First-principles data

Calculations on BaO6Ta4 (#123) with r²SCAN yield a volume per atom of 13.0 Å³ per atom. With r²SCAN, we obtain for the Pd2Si(100) surface (#129) (terminated by Pd2Si over Pd2Si) a WF of 4.59 eV. When Pd2Si (P-62m) is measured, the work function is 5.1 eV (approximate mid-value of reported values). Calculations on Te-site Sb (Sb_{Te}) in m-GaTe (4i, frac. coords. 0.34 0 0.32, growth conditions minimizing the defect's E_form) with r2SCAN+rVV10 with HSE06 band edges yield a ΔHf (EF = E_VBM + Eg/2) of 0.18 eV. With r2SCAN+rVV10 with HSE06 band edges, we obtain for La-site Zr (Zr_{La}) in alpha-La2S3 (growth environment most conducive to this defect, lattice site 4c (0.26, 0.25, 0.96)) a ΔHf (EF = E_VBM + Eg/2) of -0.33 eV. With r2SCAN with HSE06 band edges, we obtain for a vacant Ta site (Va_{Ta}) in O6Sr2TaY (#14) (under the most favorable growth conditions for the defect) a ΔHf (EF = E_VBM + Eg/2) of 5.16 eV. Calculations on an excess electron self-trapped as a small polaron in BaP10 (#36) with r²SCAN (remark: no self-trapped carrier was found) yield a polaron self-trapping energy of 0.00 eV. Calculations on AlGeSe (#166) with r2SCAN+rVV10 yield an energy cost of exfoliation per unit area (ΔE_exf) of 14.9 meV/Å^2, a per-atom exfoliation energy of 32 meV per atom, a monolayer ionization energy of 4.55 eV and a depth of the monolayer conduction band minimum below the vacuum level of 3.28 eV. Calculations on AgF12P2 (#2) with r2SCAN+rVV10 yield an energy cost of exfoliation per unit area (ΔE_exf) of 13.5 meV/Å^2, a per-atom exfoliation energy of 20 meV per atom, a monolayer ionization energy of 10.37 eV and a depth of the monolayer conduction band minimum below the vacuum level of 9.22 eV. With r²SCAN, we obtain for the Al4Ge2NiY(0001) surface (#166) (terminated by a half-occupied layer of Y over Ge) an Y surface-atom displacement along the outward normal, referenced to the slab center of -0.40 angstrom. With r2SCAN with HSE06 band edges, we obtain for Ag-site Fe (Fe_{Ag}) in Ag2FO3P (#15) (4e site, x = 0, y = 0.03, z = 0.25, in the growth limit that most favours the defect) (remark: further charges may be stable) a charge-state +1 formation energy (EF at the VB maximum) of 0.69 eV. Calculations on the β-N4Si3(11-20) surface (terminated by a half-occupied layer of N over Si, from the bulk band edges) with r²SCAN yield an ionization potential (IP) of 6.05 eV. Calculations on the Ca9O2Sn3(01-12) surface (#164) (terminated by a half-occupied layer of Ca over Ca3Sn3O2, from the bulk band edges) with r²SCAN yield an electron affinity χ of 1.76 eV.